reaction Co(SiH3)(g) + e⁻ → Co⁺(g) + SiH3(g) + 2e⁻ by PBE0-D3(BJ)//ωB97X-D3(BJ) (remark: not checked against measurements) → Eth (thermochemical, 0 K) 10.01 eV
the gas-phase ion-pair formation e⁻ + GaMe2(CH2tBu) → GaMe2⁻ + CH2tBu⁺ (rearranged) + e⁻ by r²SCAN-D4//ωB97X-D3(BJ) (remark: not checked against measurements) → Eth (thermochemical, 0 K) 8.44 eV
gas-phase dissociative electron attachment e⁻ + GeH2(OMe) → GeH2⁻ + OCH3 by B2GP-PLYP-D3(BJ)//ωB97X-D3(BJ) (remark: not checked against measurements) → Eth (thermochemical, 0 K) 1.68 eV
the gas-phase dissociative electron attachment e⁻ + WBr5 → WBr4 + Br⁻ by ωB97M-V//ωB97X-D3(BJ) (remark: not checked against measurements) → Eth (thermochemical, 0 K) -1.42 eV
gas-phase dissociative ionization e⁻ + WCp2H2 → WCp2H⁺ + H + 2 e⁻ by B2GP-PLYP-D3(BJ)//ωB97X-D3(BJ) (remark: not checked against measurements) → Eth (thermochemical, 0 K) 9.12 eV
electron-induced heterolytic cleavage TaF3Cl → TaF3⁺ + Cl⁻ in the gas phase by B2GP-PLYP-D3(BJ)//ωB97X-D3(BJ) (remark: not checked against measurements) → Eth (thermochemical, 0 K) 8.81 eV
dissociative attachment of a free electron to ScCl3(PH3) (gas phase, products ScCl2(PH3)⁻ and Cl) by B2GP-PLYP-D3(BJ)//ωB97X-D3(BJ) (remark: not checked against measurements; a ground state's spin is unsure) → Eth (thermochemical, 0 K) 4.68 eV
gas-phase dissociative ionization e⁻ + NbF4(NHMe) → NbF4 + NHMe⁺ (rearranged) + 2 e⁻ by PBE0-D3(BJ)//ωB97X-D3(BJ) (remark: not checked against measurements) → Eth (thermochemical, 0 K) 9.30 eV
electron-induced heterolytic cleavage SiOF2 → SiOF⁺ + F⁻ in the gas phase by ωB97M-V//ωB97X-D3(BJ) (remark: not checked against measurements) → Eth (thermochemical, 0 K) 12.89 eV
gas-phase dissociative electron attachment e⁻ + α-terpinene → C10H15 (SMILES C[C](C)C1=CC=C(C)CC1) + H⁻, parent molecule: 1-isopropyl-4-methyl-1,3-cyclohexadiene by ωB97M-V//ωB97X-D3(BJ) (remark: not checked against measurements) → Eth (thermochemical, 0 K) 2.53 eV
electron-induced heterolytic cleavage MoF4Cl2 → MoF3Cl2⁺ + F⁻ in the gas phase by PBE0-D3(BJ)//ωB97X-D3(BJ) (remark: not checked against measurements) → Eth (thermochemical, 0 K) 9.45 eV
dissociative ionization of gaseous SiF2(NH2) by electron impact to give SiF2 + NH2⁺ + 2 e⁻ by ωB97M-V//ωB97X-D3(BJ) (remark: not checked against measurements) → Eth (thermochemical, 0 K) 13.48 eV
gas-phase electron-impact dissociative ionization e + C2F5I → CF2ICF2⁺ + F + 2e, parent molecule: pentafluoroiodoethane by PBE0-D3(BJ)//ωB97X-D3(BJ) → Eth (thermochemical, 0 K) 13.50 eV
electron attachment to an isolated CF3OCF3 molecule with dissociation into neutral CF3O and the CF3⁻ anion, parent molecule: bis(trifluoromethyl) ether by r²SCAN-D4//ωB97X-D3(BJ) (remark: not checked against measurements) → Eth (thermochemical, 0 K) 2.70 eV
gas-phase negative ion formation via e⁻ + AlFCl2 → AlFCl + Cl⁻ by PBE0-D3(BJ)//ωB97X-D3(BJ) (remark: not checked against measurements) → Eth (thermochemical, 0 K) 1.31 eV
gas-phase ion-pair formation e⁻ + SiMe3(Me-amd) → SiMe3⁺ + Me-amd⁻ + e⁻, Me-amd: N,N'-dimethylacetamidinato by PBE0-D3(BJ)//ωB97X-D3(BJ) (remark: not checked against measurements) → Eth (thermochemical, 0 K) 8.55 eV
CH2 + I⁺ + 2e⁻ channel in the electron ionization of gas-phase CH2I by B2GP-PLYP-D3(BJ)//ωB97X-D3(BJ) (remark: not checked against measurements) → Eth (thermochemical, 0 K) 13.00 eV
gas-phase dissociative ionization e⁻ + AlMe3(NH3) → AlMe2(NH3) + CH3⁺ + 2 e⁻ by PBE0-D3(BJ)//ωB97X-D3(BJ) (remark: not checked against measurements) → Eth (thermochemical, 0 K) 13.50 eV
gas-phase negative ion formation via e⁻ + NiOF → NiO + F⁻ by r²SCAN-D4//ωB97X-D3(BJ) (remark: not checked against measurements; the double hybrid and the other functionals disagree) → Eth (thermochemical, 0 K) 1.43 eV
BH + F⁺ + 2e⁻ channel in the electron ionization of gas-phase BHF by r²SCAN-D4//ωB97X-D3(BJ) (remark: not checked against measurements) → Eth (thermochemical, 0 K) 24.33 eV
gas-phase negative ion formation via e⁻ + SbCl2(NCO) → SbCl(NCO) + Cl⁻ by CCSD(T)//ωB97X-D3(BJ) (remark: not checked against measurements) → Eth (thermochemical, 0 K) -0.13 eV
gas-phase dissociative ionization e⁻ + CF2=CFCH=CH2 → CH2CCFCF2 + H⁺ + 2 e⁻, parent molecule: 1,1,2-trifluoro-1,3-butadiene by PBE0-D3(BJ)//ωB97X-D3(BJ) → Eth (thermochemical, 0 K) 17.93 eV
gas-phase ion-pair formation e⁻ + SiPh(OMe) → Si(OMe)⁺ + Ph⁻ + e⁻ by B2GP-PLYP-D3(BJ)//ωB97X-D3(BJ) (remark: not checked against measurements) → Eth (thermochemical, 0 K) 8.81 eV
gas-phase dissociative ionization e⁻ + Cu(nacnac)(NH3) → Cu(NH3)⁺ + nacnac + 2 e⁻, nacnac: N,N'-dimethyl-2,4-pentanediiminato by PBE0-D3(BJ)//ωB97X-D3(BJ) (remark: not checked against measurements) → Eth (thermochemical, 0 K) 9.48 eV